| Compound | Case | Functional | Remark | ε(+1/0) − E<sub>VBM</sub>, a-Al<sub>2</sub>O<sub>3</sub> [eV] |
|---|---|---|---|---|
| O vacancy with 2 added F atoms near the amorphous Al<sub>2</sub>O<sub>3</sub>/amorphous SiO<sub>2</sub> interface | 1.7 Å into the a-SiO<sub>2</sub> from interface 1 | r²SCAN | one site in one model; includes a wider rearrangement of the stack; the same calculation in HSE06 missed its lab check | 0.12 |